DFT results

| Compound | Space group | Method | Result |
|---|---|---|---|
| Mn4NbZn | F-43m, no. 216 | r2SCAN | calculated band gap 0.00 eV |
| AlIn2Sr3 | Pnma, no. 62 | r2SCAN | mean Bader basin volume (Sr) 24.5 Å³; mean Bader basin volume (In) 54.5 Å³; mean Bader basin volume (Al) 31.4 Å³ |